Formula, Case, Method, Remark, Result
W_Se defect in freestanding single-layer 2H-WSe₂ at +4% biaxial strain, -, DFT-HSE06, "such sites, shapes and spins missed their lab check", overall spin moment when the charge is +2 0.0 μB; overall spin moment when the charge is +1 1 μB; overall spin moment when the charge is 0 0.0 μB; overall spin moment when the charge is -1 1 μB
EtOH adsorbed on amorphous HfO2 with 6.7 OH per nm², "coverage 0.84 per nm², intact", RPA@PBEsol//r²SCAN+rVV10, "not checked against measurements; one small patch, and a learned potential made the glass", E_ads (negative for stable adsorption) -0.91 eV
gas-phase dissociative attachment (e + SnH(NH₂)₂ → NH₂ + SnH(NH₂)⁻), -, B2GP-PLYP-D3(BJ)//ωB97X-D3(BJ), not checked against measurements, thermochemical reaction threshold ΔE(0 K) 1.06 eV
gaseous [MoI5]2, -, r²SCAN-D4//PBE0-D3(BJ), a ground state's spin is unsure, spin-state splitting E_BS-singlet − E_triplet -0.7 kJ mol⁻¹